First-principles data

Ti4CrPd3 [P4/mmm] | r²SCAN | V/N: 15.1 Å^3/atom
CdZnS2 [Pmc21], (010) surface, 20.6 Å film | HISS | theoretical electronic band gap: 3.18 eV
Ni2CoMn [I4/mmm, #139], (100) surface, 6.9 Å film | r²SCAN (remark: doubtful: it includes the strain energy of another functional's geometry) | surface formation energy: 2.10 J/m2
Ga3Al2P3Sb2 [Cm], Ge substituting for P (site 2 of 2), 1 in 9 | r²SCAN | unit cell dimension a: 7.026 Å | lattice parameter b: 20.33 Å | unit-cell parameter c: 4.043 Å | ⟨d⟩ from the doped site to its 4 NNs: 2.439 Å | change in average atomic volume: 0.765 %